Relaxed structures from a DFT study of gaseous MoCl4(thf)2; name: tetrachlorobis(tetrahydrofuran)molybdenum

They can include metastable forms and fragments. An ion may have rearranged or come apart. Learned potentials proposed many of the starting structures.

The neutral form of MoCl4(thf)2 (8 C, 4 Cl, 16 H, 1 Mo and 2 O atoms, triplet), relaxed in ωB97X-D3(BJ):
31
pbc="F F F"
Mo -0.001 0.001 -0.001
Cl -2.015 1.182 -0.254
Cl -1.217 -1.868 0.726
Cl 1.214 1.873 -0.727
Cl 2.014 -1.18 0.255
C 0.724 0.762 4.207
C -0.131 1.984 3.855
C 0.002 2.061 2.344
O 0.142 0.661 1.935
C 0.398 -0.209 3.085
H 1.794 1.021 4.192
H 0.486 0.336 5.192
H -1.181 1.817 4.14
H 0.215 2.909 4.338
H -0.869 2.462 1.811
H 0.911 2.579 2.007
H -0.523 -0.784 3.255
H 1.209 -0.888 2.797
C -0.723 -0.764 -4.208
C 0.13 -1.986 -3.853
C -0.003 -2.06 -2.342
O -0.142 -0.659 -1.936
C -0.396 0.209 -3.088
H -1.794 -1.021 -4.192
H -0.485 -0.341 -5.194
H 1.181 -1.821 -4.138
H -0.217 -2.911 -4.335
H 0.867 -2.461 -1.809
H -0.913 -2.576 -2.004
H -1.205 0.89 -2.801
H 0.526 0.783 -3.259

The cation of MoCl4(thf)2 (8 C, 4 Cl, 16 H, 1 Mo and 2 O atoms, charge +1, doublet), relaxed in ωB97X-D3(BJ):
31
pbc="F F F"
Mo -0.002 -0.001 0.001
Cl -1.968 1.119 -0.244
Cl -1.166 -1.822 0.709
Cl 1.169 1.816 -0.707
Cl 1.962 -1.128 0.247
C 0.717 0.769 4.198
C -0.132 1.991 3.842
C 0.003 2.071 2.334
O 0.136 0.657 1.915
C 0.383 -0.211 3.09
H 1.79 1.017 4.183
H 0.476 0.35 5.185
H -1.184 1.836 4.127
H 0.22 2.915 4.322
H -0.865 2.479 1.802
H 0.921 2.575 1.998
H -0.55 -0.768 3.258
H 1.188 -0.901 2.81
C -0.714 -0.767 -4.2
C 0.135 -1.99 -3.842
C -0.005 -2.071 -2.334
O -0.138 -0.656 -1.915
C -0.384 0.212 -3.09
H -1.787 -1.016 -4.188
H -0.47 -0.348 -5.186
H 1.187 -1.833 -4.124
H -0.216 -2.913 -4.323
H 0.862 -2.478 -1.8
H -0.923 -2.574 -2
H -1.19 0.901 -2.812
H 0.548 0.77 -3.256

The anion of MoCl4(thf)2 (8 C, 4 Cl, 16 H, 1 Mo and 2 O atoms, charge -1, quartet), relaxed in ωB97X-D3(BJ):
31
pbc="F F F"
Mo 0.006 0.01 -0.004
Cl -1.476 1.876 -0.506
Cl -1.919 -1.36 0.583
Cl 1.927 1.364 -0.634
Cl 1.491 -1.84 0.54
C 0.184 2.122 3.874
C 0.42 0.682 4.346
C -0.108 -0.135 3.172
O 0.154 0.695 2.021
C 0.524 2.039 2.39
H -0.875 2.4 4.009
H 0.806 2.862 4.401
H 1.498 0.497 4.487
H -0.099 0.438 5.285
H 0.399 -1.095 3.004
H -1.194 -0.307 3.222
H 1.6 2.159 2.189
H -0.04 2.722 1.742
C 0.447 -1.324 -4.196
C -1.064 -1.508 -4.013
C -1.357 -0.619 -2.809
O -0.147 -0.677 -2.028
C 0.945 -1.275 -2.756
H 0.658 -0.37 -4.707
H 0.92 -2.135 -4.77
H -1.296 -2.56 -3.777
H -1.651 -1.215 -4.897
H -2.179 -0.96 -2.165
H -1.53 0.434 -3.084
H 1.831 -0.648 -2.589
H 1.127 -2.273 -2.33

The neutral form of MoCl3(thf)2 (8 C, 3 Cl, 16 H, 1 Mo and 2 O atoms, quartet), relaxed in ωB97X-D3(BJ):
30
pbc="F F F"
Mo 0.372 0.472 0.205
Cl 2.031 -0.593 1.516
Cl -0.962 -1.271 -0.533
Cl -0.598 2.424 -0.719
C 2.244 -1.333 -3.187
C 2.077 0.047 -3.826
C 1.177 0.748 -2.825
O 1.62 0.241 -1.53
C 2.365 -1.008 -1.705
H 3.12 -1.884 -3.557
H 1.347 -1.946 -3.366
H 1.625 0.013 -4.827
H 3.047 0.564 -3.901
H 0.118 0.477 -2.952
H 1.266 1.84 -2.795
H 1.924 -1.764 -1.046
H 3.398 -0.808 -1.386
C -3.075 0.249 2.725
C -2.059 0.005 3.843
C -0.779 -0.216 3.059
O -0.891 0.7 1.929
C -2.289 1.09 1.73
H -3.368 -0.707 2.262
H -3.986 0.762 3.064
H -1.968 0.893 4.489
H -2.306 -0.859 4.476
H -0.702 -1.24 2.66
H 0.148 0.032 3.589
H -2.55 0.901 0.682
H -2.348 2.17 1.928

The cation of MoCl3(thf)2 (8 C, 3 Cl, 16 H, 1 Mo and 2 O atoms, charge +1, triplet), relaxed in ωB97X-D3(BJ):
30
pbc="F F F"
Mo 0.059 0.174 -0.153
Cl 0.547 1.795 -1.594
Cl 1.487 -0.343 1.476
Cl -1.859 -0.944 -0.323
C -2.914 2.706 1.618
C -2.106 2.476 2.897
C -1.182 1.338 2.506
O -0.901 1.582 1.082
C -1.871 2.543 0.525
H -3.701 1.943 1.513
H -3.389 3.696 1.578
H -2.731 2.209 3.76
H -1.522 3.371 3.16
H -1.666 0.351 2.583
H -0.217 1.324 3.026
H -1.31 3.465 0.314
H -2.262 2.125 -0.411
C 2.709 -2.344 -2.584
C 2.167 -3.3 -1.518
C 0.821 -2.689 -1.168
O 1.004 -1.242 -1.389
C 2.293 -0.985 -2.051
H 3.798 -2.412 -2.71
H 2.237 -2.534 -3.56
H 2.059 -4.332 -1.878
H 2.825 -3.31 -0.635
H 0.52 -2.836 -0.122
H 0.007 -3.006 -1.835
H 2.986 -0.598 -1.288
H 2.114 -0.223 -2.818

The anion of MoCl3(thf)2 (8 C, 3 Cl, 16 H, 1 Mo and 2 O atoms, charge -1, quintet), relaxed in ωB97X-D3(BJ):
30
pbc="F F F"
Mo 1.239 -0.254 -1.696
Cl 3.421 0.747 -1.567
Cl 0.1 1.876 -2.176
Cl 2.044 -2.517 -1.219
C -2.331 -1.149 0.018
C -2.754 -0.155 -1.091
C -1.987 -0.643 -2.321
O -0.81 -1.255 -1.783
C -1.254 -2.017 -0.649
H -1.906 -0.62 0.882
H -3.172 -1.765 0.374
H -2.424 0.866 -0.852
H -3.841 -0.139 -1.265
H -1.67 0.162 -2.994
H -2.551 -1.416 -2.877
H -0.376 -2.226 -0.03
H -1.667 -2.971 -1.025
C 1.595 2.12 1.321
C 2.582 1.069 1.867
C 1.831 -0.268 1.705
O 0.618 0.028 0.999
C 0.266 1.373 1.314
H 1.859 2.385 0.287
H 1.559 3.04 1.927
H 2.83 1.252 2.926
H 3.511 1.069 1.281
H 2.375 -1.014 1.11
H 1.57 -0.708 2.688
H -0.428 1.727 0.539
H -0.23 1.403 2.308

The neutral form of MoCl4(thf) (4 C, 4 Cl, 8 H, 1 Mo and 1 O atoms, triplet), relaxed in ωB97X-D3(BJ):
18
pbc="F F F"
Mo -0.738 2.41 -0.209
Cl -0.623 2.258 -2.447
Cl -2.346 1.276 0.894
Cl 1.076 3.089 0.926
Cl -1.798 4.416 -0.167
C 1.028 -1.628 0.651
C -0.225 -1.904 -0.182
C -0.316 -0.662 -1.055
O 0.264 0.408 -0.253
C 0.899 -0.14 0.935
H 1.938 -1.83 0.064
H 1.078 -2.219 1.576
H -0.162 -2.824 -0.779
H -1.11 -1.973 0.47
H -1.344 -0.381 -1.317
H 0.282 -0.74 -1.976
H 0.244 0.061 1.798
H 1.853 0.384 1.072

The cation of MoCl4(thf) (4 C, 4 Cl, 8 H, 1 Mo and 1 O atoms, charge +1, doublet), relaxed in ωB97X-D3(BJ):
18
pbc="F F F"
Mo -0.003 2.488 0.056
Cl 1.873 2.031 -0.988
Cl -1.921 2.536 -0.997
Cl -0.206 2.418 2.235
Cl 0.304 4.667 -0.033
C 0.72 -1.78 0.35
C -0.533 -1.874 -0.521
C -0.709 -0.448 -1.006
O -0.232 0.379 0.121
C 0.531 -0.459 1.074
H 1.628 -1.751 -0.272
H 0.819 -2.614 1.059
H -0.424 -2.573 -1.362
H -1.405 -2.187 0.074
H -1.745 -0.152 -1.206
H -0.073 -0.208 -1.873
H -0.09 -0.54 1.978
H 1.465 0.067 1.309

The anion of MoCl4(thf) (4 C, 4 Cl, 8 H, 1 Mo and 1 O atoms, charge -1, quartet), relaxed in ωB97X-D3(BJ):
18
pbc="F F F"
Mo -0.644 2.438 -0.266
Cl -1.125 2.039 -2.587
Cl -2.335 1.266 0.853
Cl 0.823 2.969 1.562
Cl -1.448 4.635 -0.378
C 1.057 -1.624 0.641
C -0.202 -1.896 -0.182
C -0.296 -0.657 -1.066
O 0.358 0.404 -0.318
C 0.932 -0.13 0.898
H 1.965 -1.843 0.052
H 1.105 -2.201 1.577
H -0.154 -2.823 -0.774
H -1.082 -1.949 0.479
H -1.325 -0.347 -1.281
H 0.247 -0.766 -2.018
H 0.246 0.089 1.731
H 1.878 0.396 1.076
